At the vdW-DF level, SbB3N4 (P-6m2) (remark: doubtful: it includes the strain energy of another functional's geometry) shows a ΔE_f of 1.07 eV/atom.

According to PBE, tetragonal Rb3NbTe4 (I-42m, tetragonal) has a ΔE_f of -0.73 eV/atom.